COOH adsorbed on the (211) face of iridium after preadsorption of 1.6 C5H4CH3 groups per nm², 1.82 nm² cell
functional: RPBE//rev-vdW-DF2
remark: the same calculation in rev-vdW-DF2 missed its lab check on clean surfaces; the clean surface's cell may differ in width
change in adsorption energy relative to the clean surface (positive = weaker binding): 0.08 eV

HCHO* on Mo(110) at an acac precoverage of 2.3 nm⁻², 1.75 nm² cell, acac: acetylacetonate
functional: RPBE//rev-vdW-DF2
remark: the same calculation in rev-vdW-DF2 missed its lab check on clean surfaces; the layer has a lower arrangement that the search missed; the clean surface's cell may differ in width
change in adsorption energy relative to the clean surface (positive = weaker binding): 0.80 eV

Al(C2H5)3 adsorbed on the C2H5-precovered (4.4 nm⁻²), Al/Co-terminated CoAl(110) surface, 0.91 nm² cell
functional: r²SCAN+rVV10//rev-vdW-DF2
remark: the same calculation in rev-vdW-DF2 missed its lab check on clean surfaces; an adsorbed state may be short-lived; it may split as it lands; the slab's lower magnetic state isn't used; it binds differently on the clean surface
change in adsorption energy relative to the clean surface (positive = weaker binding): 1.17 eV

SiH3 adsorbed on Si-terminated CoSi2(111) precovered with 1.3 iPr-amd per nm², 1.49 nm² cell, iPr-amd: N,N'-diisopropylacetamidinate
functional: optB88-vdW//rev-vdW-DF2
remark: the same calculation in rev-vdW-DF2 missed its lab check on clean surfaces; the clean surface's cell may differ in width
change in adsorption energy relative to the clean surface (positive = weaker binding): 0.18 eV

Al(CH3CH(CH2)CH3)3 adsorbed on Al-terminated RuAl(100) precovered with 1.9 (EtCp) per nm², 1.61 nm² cell
functional: r²SCAN+rVV10//rev-vdW-DF2
remark: the same calculation in rev-vdW-DF2 missed its lab check on clean surfaces; the layer rearranges into a lower form than its reference; it binds differently on the clean surface
change in adsorption energy relative to the clean surface (positive = weaker binding): 0.81 eV

SiH3 adsorbed on Si-terminated tetragonal WSi2(112) precovered with 4.8 CH3 per nm², 1.24 nm² cell
functional: optB88-vdW//rev-vdW-DF2
remark: the same calculation in rev-vdW-DF2 missed its lab check on clean surfaces; an adsorbed state may be short-lived
change in adsorption energy relative to the clean surface (positive = weaker binding): 0.79 eV

atomic H adsorbed on Al-terminated θ-CuAl2(001) precovered with 10.9 H per nm², 1.83 nm² cell
functional: rev-vdW-DF2
remark: this method missed its lab check on clean surfaces; the clean surface's cell may differ in width
change in adsorption energy relative to the clean surface (positive = weaker binding): 0.21 eV

Ni(iPr-dad)2 adsorbed on Ni/Si-terminated NiSi(111) precovered with 2.6 H per nm², 1.54 nm² cell, iPr-dad: 1,4-diisopropyl-1,4-diazabutadiene
functional: RPBE//rev-vdW-DF2
remark: the same calculation in rev-vdW-DF2 missed its lab check on clean surfaces; it binds differently on the clean surface
change in adsorption energy relative to the clean surface (positive = weaker binding): -0.34 eV